In the lab, Cs2Te (Pnma) shows a density of 4.3 g/cm³ (pycnometric). Cs2Te (P63/mmc, No. 194) was studied in DFT (LDA), where its density equals 5.072 g/cm³, its mean distance to the nearest neighbour equals 3.677 Å, its lattice constant a equals 6.161 Å, its lattice constant c equals 7.836 Å and its mean distance from the Cs site to its first shell of neighbours equals 3.978 Å.